| Formula | Space group | Theory | Remark | Effective mass of electrons [mₑ] |
|---|---|---|---|---|
| HfGe5N8 | I-4 | GGA-PBEsol | - | 0.22 |
| CoAgCuBr4 | I-4 | r²SCAN | doubtful: two programs disagree under PBEsol | 5.07 |
| NbTaCa2O7 | Cm | r2SCAN+D3(BJ) | - | 3.02 |
| Al4HgAs4Se | R3m | SCAN+rVV10 | - | 0.12 |
| MgAg2SiS3Se | Cm | r²SCAN | - | 0.23 |
| AlGa2Sb2As | Imm2 | GGA-PBEsol | - | 0.04 |
| CaAsS3 | R-3 | rVV10 | - | 0.88 |
| Pb4CdS2Se3 | Imm2 | AM05 | - | 0.74 |